DFT results

Calculations on RaS·2H2O [P4mm, No. 99] with r²SCAN+rVV10 yield a magnetic moment of 0.0 μ_B/atom.
With DFT-r2SCAN, we obtain for MgPdTe [F-43m, No. 216] a magnetic moment of 0.0 μ_B/atom.
With DFT-HSE06, we obtain for beryllium hydride (BeH2) [P3221, No. 154] a magnetic moment of 0.0 μ_B/atom.
Calculations on MnNbSi [Pnma, No. 62] with DFT-r2SCAN yield a magnetic moment of 0.7 μ_B/atom.
Calculations on hafnium silicon telluride (HfSiTe) [P4/nmm, No. 129] with r²SCAN+rVV10 yield a magnetic moment of 0.0 μ_B/atom.
Calculations on ordered Sr0.5Ca0.5ReO3 [P21/m, No. 11] with DFT-r2SCAN yield a magnetic moment of 0.0 μ_B/atom.
Calculations on barium azide (Ba(N3)2) [Fddd, No. 70] with DFT-r2SCAN yield a magnetic moment of 0.0 μ_B/atom.
With DFT-r2SCAN, we obtain for As2NiO6 [P-31m, No. 162] a magnetic moment of 0.0 μ_B/atom.
With DFT-HSE06, we obtain for CaCs2F6Mg [Fm-3m, No. 225] a magnetic moment of 0.0 μ_B/atom.
With r²SCAN+rVV10, we obtain for La3Sb5Ti [P63/mcm, No. 193] a magnetic moment of 0.0 μ_B/atom.
Calculations on KMn4O8 [C2/m, No. 12] with DFT-HSE06 yield a magnetic moment of 0.4 μ_B/atom.
Calculations on TmPt4Tl [F-43m] with DFT-r2SCAN (remark: 4f moments left out) yield a magnetic moment of 0.0 μ_B/atom.
With DFT-PBE, we obtain for HfLuS2 [P63/mmc, No. 194] a magnetic moment of 0.0 μ_B/atom.
With DFT-PBE, we obtain for Sc3MnSi3 [C2/m] a magnetic moment of 0.0 μ_B/atom.
Calculations on CsMo2O8V [P-3m1, No. 164] with r²SCAN+U yield a magnetic moment of 0.0 μ_B/atom.
Calculations on Cl2O6Pb2PdSe2 [P21/c, No. 14] with DFT-r2SCAN yield a magnetic moment of 0.0 μ_B/atom.
With r²SCAN+rVV10, we obtain for UO2Cl [Pmma] a magnetic moment of 0.0 μ_B/atom.
With DFT-r2SCAN, we obtain for Co3Ta2W2 [P6/mmm, No. 191] a magnetic moment of 0.0 μ_B/atom.
Calculations on BSb3Zr5 [P63/mcm, No. 193] with r²SCAN+rVV10 yield a magnetic moment of 0.0 μ_B/atom.
With DFT-r2SCAN, we obtain for GdAgSn [P63mc] a magnetic moment of 0.0 μ_B/atom.
Calculations on Li2O12V5 [P1, No. 1] with r²SCAN+U (remark: the magnetic order is undecided) yield a magnetic moment of 0.2 μ_B/atom.
Calculations on As2CV2 [R-3m, No. 166] with r²SCAN+rVV10 yield a magnetic moment of 0.0 μ_B/atom.
Calculations on CoLi3O6 [R-3m, No. 166] with r²SCAN+U (remark: the magnetic order is undecided) yield a magnetic moment of 0.0 μ_B/atom.
Calculations on BiCl6CuRb2 [Fm-3m, No. 225] with HSEsol yield a magnetic moment of 0.0 μ_B/atom.
Calculations on Br4La4O4Te3 [P2, No. 3] with r²SCAN+rVV10 yield a magnetic moment of 0.0 μ_B/atom.
Calculations on CaNiSb [P213, No. 198] with DFT-PBE yield a magnetic moment of 0.0 μ_B/atom.
Calculations on CuPdSe4Ti2 [C2/m, No. 12] with r²SCAN+rVV10 (remark: the magnetic order is undecided) yield a magnetic moment of 0.1 μ_B/atom.
Calculations on Pd5Rh2Ru [R-3m, No. 166] with DFT-PBE yield a magnetic moment of 0.0 μ_B/atom.
With DFT-PBE, we obtain for BO4RbSi [P63, No. 173] a magnetic moment of 0.0 μ_B/atom.
Calculations on Pd2ZnZr [Pmmn, No. 59] with DFT-r2SCAN yield a magnetic moment of 0.0 μ_B/atom.
Calculations on LiCu3SiS4 [P-43m] with DFT-r2SCAN yield a magnetic moment of 0.0 μ_B/atom.
With DFT-PBE, we obtain for ordered Zr0.2Ti0.8N [R-3m, No. 166] a magnetic moment of 0.0 μ_B/atom.